First-principles data

compound & symmetry & case & functional & volume [Å³ per atom] \\
\hline
B6N5P & P-62m & at 3 GPa & GFN1-xTB (tight binding) & 9.0 \\
ordered Hg$_{0.5}$Zn$_{0.5}$S & P3m1, No. 156 & - & revPBE & 24.7 \\